r2SCAN+rVV10 with HSE06 band edges gives the P vacancy in In4AsP3 (P-43m, cubic) a ZPL energy for hole capture by the -1 charge state of 0.57 eV, a lattice relaxation energy for hole capture by the -1 charge state of 0.21 eV, an average vibrational quantum for hole capture by a center of charge -1 of 17 meV, a HR factor S, lower limit (h⁺ capture, charge state -1) of 12.2, a classical barrier ΔEb for non-radiative hole capture in the -1 charge state of 0.16 eV and a peak emission energy Eem for hole capture at charge -1 (if radiative) of 0.37 eV.
DFT (r2SCAN) predicts that a (010) slab of TlCuHfS3 (Cmcm, orthorhombic) (Tl-terminated, with 2 S beneath) has a surface energy of 0.23 J m⁻².
hybrid DFT (HSE06) predicts that a (011) slab of MgFe(CO3)2 (P-1, triclinic) (terminated by 2 O, with MgFeC2O2 beneath, from the bulk band edges) has an electron affinity χ of 2.21 eV.
hybrid DFT (HSE06) predicts that a (100) slab of MgHg2Cd2Se5 (I-4m2, tetragonal) (MgHg2Cd2Se5-terminated, with MgHg2Cd2Se5 beneath, from the bulk band edges) has an electron affinity χ of 5.06 eV.
r2SCAN with HSE06 band edges gives the O vacancy in MgZn7O8 (Cm, monoclinic) (2a site (0.28, 0, 0.67), most favorable growth conditions for the defect) (remark: further charges may be stable) a defect formation energy at the valence band maximum (q = +2) of -2.49 eV, a defect formation energy at the valence band maximum (q = +1) of -0.59 eV and a defect formation energy at the valence band maximum (q = 0) of 0.81 eV.
DFT (r2SCAN) predicts that the (10-10) surface of MnCo3Ga2 (P-3m1) (ending in MnCo2Ga over Co2Ga2) has a site-projected magnetic moment of the outermost Mn atoms of 3.82 μ_B and a site-projected magnetic moment of the outermost Co atoms of 1.63 μ_B.
DFT (r2SCAN) gives the neutral Nb vacancy in Ba2Nb15O32 (R-3, rhombohedral) (Wyckoff position 18f (0.02, 0.22, 0.53), in the Nb-rich limit) an unrelaxed defect formation energy of 6.00 eV.
DFT (r2SCAN) predicts that the neutral O vacancy in ferroelectric LiNbO3 (O-rich limit) has an unrelaxed defect formation energy of 6.63 eV and a total magnetic moment change ΔM of 0.0 μ_B.
hybrid DFT (HSE06) predicts that Te on the Bi site in Bi6TeO12 (R-3, rhombohedral) has a transition level (+/−) above Ev of 2.18 eV and a transition level (+/−) below Ec of 1.35 eV.
hybrid DFT (HSE06) gives the (001) surface of Sc2Zr2O7 (C2/m) (ending in half a plane of Sc over 2 O, from the bulk band edges) an IP of 7.40 eV.
r2SCAN+rVV10 predicts that C6H6NO6PZn (P21/m, monoclinic) has an exfoliation energy per unit area of 26.2 meV/Å^2, a layer exfoliation energy (ΔE_exf) of 37 meV atom⁻¹, an exfoliation energy without layer relaxation of 31.9 meV/Å^2 and a monolayer IP of 5.86 eV.
DFT (r2SCAN) predicts that a neutral O vacancy in Cu3Ga2(SeO3)6 (P21/c) (site 4e at 0.02 0.54 0.25, O-rich) has an unrelaxed defect formation energy of 2.67 eV and a total magnetic moment change ΔM of 0.0 μ_B.
DFT (r2SCAN) gives a (11-1) slab of MnNb3O6 (C2/m, monoclinic) (terminated by 2 O, with O beneath, from the bulk band edges) an electron affinity χ of 3.51 eV.
DD-RSH-CAM gives the O vacancy in β-BeO (remark: further charges may be stable) a double donor level (2+/+) above Ev of 5.40 eV, a double donor level (2+/+) below Ec of 5.94 eV, a donor level (+/0) above Ev of 5.64 eV, a donor level (+/0) below Ec of 5.70 eV, a transition level (0/2−) above Ev of 9.63 eV and a transition level (0/2−) below Ec of 1.71 eV.
hybrid DFT (HSE06) predicts that a random solid solution of CaAl0.4Ga3.6O7 (C2/c, monoclinic) has a calculated band gap of 4.59 eV.
DFT (r2SCAN) predicts that the (100) surface of TiSb2 (I4/mcm) (ending in Sb over Ti) has an E_vac − EF of 4.94 eV.
hybrid DFT (HSE06) predicts that Be interstitial migration in Ge (Fd-3m, cubic) (diamond-cubic, q=+2) has a 3D migration barrier of 0.10 eV.
hybrid DFT (HSE06) predicts that a random solid solution of Ge0.938Zn0.062Se (Pnma, orthorhombic) has a calculated band gap of 1.52 eV.
hybrid DFT (HSE06) gives the (101) surface of SrCrF4 (I4/mcm) (ending in F over Cr, from the bulk band edges) an electron affinity χ of 1.73 eV.
DFT (r2SCAN) predicts that a (011) slab of HfZr2NiIr2Ga3 (Amm2, orthorhombic) (terminated by a half-occupied layer of Ga, with ZrNiGa, Ga, Ir and Hf beneath and, on the other side, terminated by a half-occupied layer of Ga, with Ir and Zr beneath) has an averaged surface energy E_surf of 2.14 J m⁻² and a mean tensile surface stress averaged over in-plane directions of 0.9 N/m.
r2SCAN+rVV10 with HSE06 band edges gives Pr on In's site in Cu2InGaTe2Se2 (C2) (in the growth that favours it most) a defect formation energy at the valence band maximum (q = 0) of 1.50 eV, a defect formation energy at the valence band maximum (q = -1) of 2.94 eV and a defect formation energy at the valence band maximum (q = -2) of 3.96 eV.
DFT (r2SCAN) gives a (111) slab of C15 GdFe2 (Fd-3m, cubic) (Fe-terminated, with Gd beneath and, on the other side, Gd-terminated, with 3 Fe beneath) an averaged surface energy E_surf of 1.53 J m⁻² and a mean tensile surface stress averaged over in-plane directions of 2.5 N/m.
DFT (r2SCAN) predicts that a (110) slab of Ta2Co2AlSb (I-42d, tetragonal) (Ta2Co2AlSb-terminated, with Ta2Co2AlSb beneath) has an outward relaxation of surface Co atoms relative to the slab center of -0.15 angstrom, an outward relaxation of surface Ta atoms relative to the slab center of -0.09 angstrom, an outward relaxation of surface Sb atoms relative to the slab center of 0.29 angstrom and an outward relaxation of surface Al atoms relative to the slab center of -0.14 angstrom.
DFT (r2SCAN) predicts that Ca and Si on each other's sites in K2NiF4-type Ca2SiO4 (I4/mmm) (charge: 0) has a site-exchange energy for two neighboring atoms of 6.22 eV.